First-principles data

Compound	Space group	Case	Theory	Remark	Result
AcBi2	Cmce	-	r2SCAN+rVV10	-	bulk modulus 50 GPa
PbVO3	Pnma	-	r2SCAN+U	-	formation energy -2.06 eV/atom
Y2Zr3Rh2	C2/c	-	r²SCAN	-	bulk modulus 85 GPa
TiWIr2Pt2Zn2	P-4m2	(111) surface	r²SCAN	-	work function 4.42 eV
NbRu4Ga3	Im-3m	spin-orbit: if heavy	r²SCAN	-	resistivity at 300 K of a square wire 8 nm wide in r2SCAN, with any correction for spin-orbit coupling 18.7 μΩ cm
ZrNb5C5	C2/m	-	r²SCAN	-	formation energy -0.71 eV/atom
ilmenite AgSbO3	R-3	-	r²SCAN	without LO-TO splitting	highest zone-center phonon frequency 642 cm-1
MnCo2B4	Immm	-	r²SCAN	-	lead of parallel spins over the best other order -82 meV per magnetic atom
Mo3O7F2	Amm2	-	r²SCAN	-	width of the clear window above the lowest plasmon 1.03 eV; width of the hyperbolic range of photon energy 0.13 eV; chroma C* 22; lightness L* 44; redness a* 19; yellowness b* 11
InSBr	P21/c	-	HSE	-	formation energy -0.81 eV/atom
KHg4	I4/mmm	non-spin-polarized	r²SCAN	-	density 9.08 g/cm³; cohesive energy 0.74 eV/atom; states at Fermi level 0.419 per eV per atom
Ba2SrNi3O9	R-3c	temperature: 300	Boltzmann equation in r2SCAN+U+rVV10	-	mean lattice thermal conductivity at 300 K by the Boltzmann equation in r2SCAN+U 1.86 W/(m K); lattice thermal conductivity in its worst direction at 300 K by the Boltzmann equation in r2SCAN+U 1.57 W/(m K); ratio of the best direction's lattice thermal conductivity to the worst's at 300 K by the Boltzmann equation in r2SCAN+U 1.56; mean width of the phonons, as a share of their frequency, at 300 K by the Boltzmann equation in r2SCAN+U 3.79 %; share of the lattice thermal conductivity that is tunnelling between modes at 300 K by the Boltzmann equation in r2SCAN+U 25.19 %